First-principles data

Compound, Case, Method, Shortest Ni-Ru distance from the solute [Å], net Bader charge of the Ni solute [e], Hirshfeld magnetic moment of the Ni solute [μ_B], Site volume of the Ni solute from Voronoi tessellation [Å3]
Ni at the Σ13 (31-40)[0001] symmetric tilt grain boundary in hcp Ru, "most stable site, one solute atom per 0.83 nm²", r²SCAN, 2.38, -0.01, 0.00, 13.2